Computed values

Within r2SCAN meta-GGA, Ir4ZnAl3 (space group R-3m) is found to have a CIELAB lightness L* of 73, a CIE a* of 1, a b* (CIELAB color) of 4 and a CIELAB chroma C* of 4. Within r2SCAN meta-GGA, Y6Pd2Zn (space group Immm) is found to have a CIELAB lightness L* of 80, a CIE a* of -1, a b* (CIELAB color) of 3 and a CIELAB chroma C* of 3. Within r2SCAN meta-GGA, BaRuAl4 (space group Pmma) is found to have a CIELAB lightness L* of 72, a CIE a* of 1, a b* (CIELAB color) of -2 and a CIELAB chroma C* of 2. SrCa2LaS4 (space group P2/m) was studied in r2SCAN meta-GGA, where its CIELAB lightness L* equals 33, its CIE a* equals 0.00, its b* (CIELAB color) equals -12 and its CIELAB chroma C* equals 12. Within r2SCAN meta-GGA, LaRh3Sb (space group Imma) is found to have a CIELAB lightness L* of 79, a CIE a* of 1, a b* (CIELAB color) of 5 and a CIELAB chroma C* of 5. Within r2SCAN meta-GGA, ScZrTa2C4 (space group I4/mmm) is found to have a CIELAB lightness L* of 69, a CIE a* of 0.00, a b* (CIELAB color) of 0.00 and a CIELAB chroma C* of 0.00. Within r2SCAN meta-GGA, Y2Zn3Ge (space group Pmm2) is found to have a CIELAB lightness L* of 71, a CIE a* of 5, a b* (CIELAB color) of 12 and a CIELAB chroma C* of 14. Mg7Rh (space group R-3m) was studied in r2SCAN meta-GGA, where its CIELAB lightness L* equals 87, its CIE a* equals 1, its b* (CIELAB color) equals 0.00 and its CIELAB chroma C* equals 1. Within r2SCAN meta-GGA, Ti4GeSi (space group P4/mcc) is found to have a CIELAB lightness L* of 77, a CIE a* of 3, a b* (CIELAB color) of 2 and a CIELAB chroma C* of 3. Hf3CuN (space group Cmcm) was studied in r2SCAN meta-GGA, where its CIELAB lightness L* equals 77, its CIE a* equals -3, its b* (CIELAB color) equals 9 and its CIELAB chroma C* equals 9. BaPdZn3 (space group Pm-3m) was studied in r2SCAN meta-GGA, where its CIELAB lightness L* equals 77, its CIE a* equals -7, its b* (CIELAB color) equals -4 and its CIELAB chroma C* equals 8. Within r2SCAN meta-GGA, Li3Hg2Tl (space group P4/mmm) is found to have a CIELAB lightness L* of 89, a CIE a* of 4, a b* (CIELAB color) of -3 and a CIELAB chroma C* of 5. TiH2Se2 (space group C2/m) was studied in r2SCAN+rVV10, where its CIELAB lightness L* equals 57, its CIE a* equals 18, its b* (CIELAB color) equals 7 and its CIELAB chroma C* equals 20. NiRu4Ir (space group Amm2) was studied in r2SCAN meta-GGA, where its CIELAB lightness L* equals 87, its CIE a* equals 0.00, its b* (CIELAB color) equals -1 and its CIELAB chroma C* equals 1. SrPtGa4 (space group Cmcm) was studied in r2SCAN meta-GGA, where its CIELAB lightness L* equals 86, its CIE a* equals -1, its b* (CIELAB color) equals 4 and its CIELAB chroma C* equals 4. Within r2SCAN+rVV10, Ca2In3Bi3 (space group Pmmm) is found to have a CIELAB lightness L* of 89, a CIE a* of 0.00, a b* (CIELAB color) of 3 and a CIELAB chroma C* of 3. Pd6AuIn2 (space group C2/m) was studied in r2SCAN meta-GGA, where its CIELAB lightness L* equals 81, its CIE a* equals 1, its b* (CIELAB color) equals 7 and its CIELAB chroma C* equals 7. Zr2Ta3W (space group R-3m) was studied in r2SCAN meta-GGA, where its CIELAB lightness L* equals 81, its CIE a* equals -2, its b* (CIELAB color) equals -2 and its CIELAB chroma C* equals 3. Within r2SCAN meta-GGA, MgRuRhSn (space group F-43m) is found to have a CIELAB lightness L* of 75, a CIE a* of -3, a b* (CIELAB color) of 5 and a CIELAB chroma C* of 6. Within r2SCAN meta-GGA, YbPtIn4 (space group Cmcm) is found to have a CIELAB lightness L* of 84, a CIE a* of -1, a b* (CIELAB color) of 1 and a CIELAB chroma C* of 1. Within r2SCAN meta-GGA, Y3Mg3Au2Zn (space group P-62m) is found to have a CIELAB lightness L* of 84, a CIE a* of 1, a b* (CIELAB color) of 4 and a CIELAB chroma C* of 4. Co3Sn7 (space group Im-3m) was studied in r2SCAN meta-GGA, where its CIELAB lightness L* equals 80, its CIE a* equals 0.00, its b* (CIELAB color) equals 2 and its CIELAB chroma C* equals 2. Within r2SCAN meta-GGA, V4Cr3Fe (space group P4/mmm) is found to have a CIELAB lightness L* of 78, a CIE a* of 2, a b* (CIELAB color) of -4 and a CIELAB chroma C* of 5. Mg2Ni2Al (space group Immm) was studied in r2SCAN meta-GGA, where its CIELAB lightness L* equals 80, its CIE a* equals 1, its b* (CIELAB color) equals 4 and its CIELAB chroma C* equals 4.